| Formula | Space group | Case | Theory | Remark | net spin magnetization integrated over the cell [μB] | Largest local spin magnetic moment μ_spin [μB] |
|---|---|---|---|---|---|---|
| K3PdH5 | P4/mbm | Sr-on-K substitution (Sr(K)) (10-fold site), 1-in-12 replacement | mTASK | - | 1 | 0.088 |
| distrontium zinc disilicate | P-421m | B-on-Si substitution (B(Si)), 1-in-8 replacement | DFT (PBEsol) | - | 1 | 0.309 |
| hexagonal YGaO3 | P63cm | Cd-on-Y substitution (Cd(Y)) (site 1 of 2), 1-in-6 replacement | r2SCAN meta-GGA | - | 1 | 0.123 |
| 3R-YCuO2 | - | Cd-on-Cu substitution (Cd(Cu)), 1-in-7 replacement | DFT (PBEsol) | doubtful | 0.482 | 0.057 |
| Sr4FeSbO8 | Cmmm | neutral Sr vacancy (V(Sr)) (site 2 of 2), simulation box of 28 atoms | DFT (PBEsol) | not the ground state; doubtful: the moment doesn't fit the electron count, so bands are partly filled on this k-mesh | 7.778 | 2.932 |